Simulation summary

Q: What does DFT (r2SCAN) give for intermetallic NiIrGaAl (P4mm, no. 99)?
A: The Ga quadrupolar coupling constant C_Q (absolute value) is 8.15 MHz, the highest zero-field quadrupole resonance frequency of the Ga nuclei is 4.07 MHz, the EFG V_zz (Al) is 0.05 ×10²¹ V/m², the (V_xx − V_yy)/V_zz at the Al site is 0.00, the Al quadrupolar coupling constant C_Q (absolute value) is 0.176 MHz and the highest zero-field quadrupole resonance frequency of the Al nuclei is 0.053 MHz.

Q: What does DFT (r2SCAN) give for intermetallic VCoIr (P63/mmc, no. 194)?
A: The Co quadrupolar coupling constant C_Q (absolute value) is 52.3 MHz and the highest zero-field quadrupole resonance frequency of the Co nuclei is 11.2 MHz.

Q: What does r2SCAN+U give for Li3MnSbO6 (C2, no. 5)?
A: The Sb quadrupolar coupling constant C_Q (absolute value) is 69.1 MHz and the highest zero-field quadrupole resonance frequency of the Sb nuclei is 20.7 MHz.

Q: What does DFT (r2SCAN) give for BaHf(AsO4)2 (P-3, no. 147)?
A: The Hf quadrupolar coupling constant C_Q (absolute value) is 999 MHz, the highest zero-field quadrupole resonance frequency of the Hf nuclei is 214 MHz, the EFG V_zz (As) is -7.49 ×10²¹ V/m², the (V_xx − V_yy)/V_zz at the As site is 0.00, the As quadrupolar coupling constant C_Q (absolute value) is 56.4 MHz and the highest zero-field quadrupole resonance frequency of the As nuclei is 28.2 MHz.

Q: What does DFT (r2SCAN) give for ordered CrAs0.5P0.5 (Pmmn, no. 59)?
A: The As quadrupolar coupling constant C_Q (absolute value) is 16.4 MHz, the highest zero-field quadrupole resonance frequency of the As nuclei is 8.23 MHz, the EFG V_zz (P) is -0.19 ×10²¹ V/m² and the (V_xx − V_yy)/V_zz at the P site is 0.06.

Task: estimate the r2SCAN+rVV10 result for C10H9ClN4S (P-1, no. 2).
Answer: Cl quadrupolar coupling constant C_Q (absolute value) 68.8 MHz and highest zero-field quadrupole resonance frequency of the Cl nuclei 34.6 MHz

Task: estimate the DFT (r2SCAN) result for intermetallic ScCuZn4 (Pmma, no. 51).
Answer: Cu quadrupolar coupling constant C_Q (absolute value) 11.5 MHz and highest zero-field quadrupole resonance frequency of the Cu nuclei 5.84 MHz

Q: What does r2SCAN+rVV10 give for bismuth hafnium telluride (BiHfTe) (R-3m, no. 166)?
A: The Hf quadrupolar coupling constant C_Q (absolute value) is 976 MHz, the highest zero-field quadrupole resonance frequency of the Hf nuclei is 209 MHz, the EFG V_zz (Te) is -2.86 ×10²¹ V/m² and the (V_xx − V_yy)/V_zz at the Te site is 0.00.

Task: estimate the DFT (r2SCAN) result for Ta2NbAl (P4/mmm).
Answer: Nb quadrupolar coupling constant C_Q (absolute value) 17.0 MHz, highest zero-field quadrupole resonance frequency of the Nb nuclei 2.83 MHz, EFG V_zz (Al) 0.90 ×10²¹ V/m², (V_xx − V_yy)/V_zz at the Al site 0.00, Al quadrupolar coupling constant C_Q (absolute value) 3.19 MHz and highest zero-field quadrupole resonance frequency of the Al nuclei 0.956 MHz

Q: What does r2SCAN+rVV10 give for calcium lanthanum phosphide (CaLa2P) (R-3m, no. 166)?
A: The La quadrupolar coupling constant C_Q (absolute value) is 21.2 MHz, the highest zero-field quadrupole resonance frequency of the La nuclei is 4.54 MHz, the EFG V_zz (P) is 0.40 ×10²¹ V/m² and the (V_xx − V_yy)/V_zz at the P site is 0.00.

Q: What does r2SCAN+rVV10 give for Na2ZnPo2 (Ibam)?
A: The Zn quadrupolar coupling constant C_Q (absolute value) is 2.05 MHz, the highest zero-field quadrupole resonance frequency of the Zn nuclei is 0.587 MHz, the EFG V_zz (Po) is -48.7 ×10²¹ V/m² and the (V_xx − V_yy)/V_zz at the Po site is 0.27.

Task: estimate the DFT (r2SCAN) result for intermetallic Mg3NiIn (C2/m, no. 12).
Answer: In quadrupolar coupling constant C_Q (absolute value) 372 MHz and highest zero-field quadrupole resonance frequency of the In nuclei 61.4 MHz

Task: estimate the r2SCAN+rVV10 result for C7H6BrNO (P21/c, no. 14).
Answer: N quadrupolar coupling constant C_Q (absolute value) 5.19 MHz, highest zero-field quadrupole resonance frequency of the N nuclei 4.79 MHz, EFG V_zz (Br) 73.3 ×10²¹ V/m², (V_xx − V_yy)/V_zz at the Br site 0.11, Br quadrupolar coupling constant C_Q (absolute value) 547 MHz and highest zero-field quadrupole resonance frequency of the Br nuclei 274 MHz

Q: What does r2SCAN+rVV10 give for cesium lanthanum tin bromide (CsLaSnBr6) (P312, no. 149)?
A: The Br quadrupolar coupling constant C_Q (absolute value) is 68.8 MHz and the highest zero-field quadrupole resonance frequency of the Br nuclei is 38.0 MHz.

Q: What does DFT (r2SCAN) give for hafnium titanium tantalum nitride (HfTi4Ta3N8) (R-3m, no. 166)?
A: The Ta quadrupolar coupling constant C_Q (absolute value) is 177 MHz and the highest zero-field quadrupole resonance frequency of the Ta nuclei is 37.5 MHz.

Q: What does r2SCAN+rVV10 give for rubidium sodium tungsten sulfide (RbNaWS4) (P21/m, no. 11)?
A: The Na quadrupolar coupling constant C_Q (absolute value) is 1.24 MHz, the highest zero-field quadrupole resonance frequency of the Na nuclei is 0.636 MHz, the EFG V_zz (W) is 4.84 ×10²¹ V/m² and the (V_xx − V_yy)/V_zz at the W site is 0.51.

Task: estimate the DFT (r2SCAN) result for Ti3PdPt2Zn2Al (Amm2).
Answer: Zn quadrupolar coupling constant C_Q (absolute value) 14.4 MHz, highest zero-field quadrupole resonance frequency of the Zn nuclei 4.28 MHz, EFG V_zz (Al) 1.62 ×10²¹ V/m², (V_xx − V_yy)/V_zz at the Al site 0.24, Al quadrupolar coupling constant C_Q (absolute value) 5.74 MHz and highest zero-field quadrupole resonance frequency of the Al nuclei 1.70 MHz

Task: estimate the DFT (r2SCAN) result for intermetallic ZrTi2Fe3 (P4/mmm, no. 123).
Answer: Ti quadrupolar coupling constant C_Q (absolute value) 1.34 MHz and highest zero-field quadrupole resonance frequency of the Ti nuclei 0.288 MHz

Task: estimate the r2SCAN+rVV10 result for Cs2MnNp2S6 (C2/m).
Answer: Mn quadrupolar coupling constant C_Q (absolute value) 8.90 MHz and highest zero-field quadrupole resonance frequency of the Mn nuclei 2.53 MHz

Task: estimate the r2SCAN+rVV10 result for Fr2PoBr2Cl4 (I4/mmm, no. 139).
Answer: Br quadrupolar coupling constant C_Q (absolute value) 241 MHz, highest zero-field quadrupole resonance frequency of the Br nuclei 121 MHz, EFG V_zz (Cl) 14.1 ×10²¹ V/m², (V_xx − V_yy)/V_zz at the Cl site 0.05, Cl quadrupolar coupling constant C_Q (absolute value) 27.9 MHz and highest zero-field quadrupole resonance frequency of the Cl nuclei 13.9 MHz

Q: What does DFT (r2SCAN) give for Ca2Co2Ge2C (C2/m, no. 12)?
A: The Co quadrupolar coupling constant C_Q (absolute value) is 29.5 MHz, the highest zero-field quadrupole resonance frequency of the Co nuclei is 6.15 MHz, the EFG V_zz (Ge) is 10.5 ×10²¹ V/m², the (V_xx − V_yy)/V_zz at the Ge site is 0.58, the Ge quadrupolar coupling constant C_Q (absolute value) is 50.0 MHz and the highest zero-field quadrupole resonance frequency of the Ge nuclei is 8.09 MHz.

Task: estimate the DFT (r2SCAN) result for intermetallic LuCuIn (P-62m, no. 189).
Answer: In quadrupolar coupling constant C_Q (absolute value) 127 MHz and highest zero-field quadrupole resonance frequency of the In nuclei 21.1 MHz

Q: What does DFT (r2SCAN) give for intermetallic Ti2PtCu (P4/mmm, no. 123)?
A: The Cu quadrupolar coupling constant C_Q (absolute value) is 8.95 MHz and the highest zero-field quadrupole resonance frequency of the Cu nuclei is 4.47 MHz.

Task: estimate the DFT (r2SCAN) result for scandium cobalt aluminum carbide (ScCo2AlC) (Cmcm, no. 63).
Answer: Co quadrupolar coupling constant C_Q (absolute value) 50.8 MHz, highest zero-field quadrupole resonance frequency of the Co nuclei 10.1 MHz, EFG V_zz (Al) 2.13 ×10²¹ V/m², (V_xx − V_yy)/V_zz at the Al site 0.32, Al quadrupolar coupling constant C_Q (absolute value) 7.53 MHz and highest zero-field quadrupole resonance frequency of the Al nuclei 2.22 MHz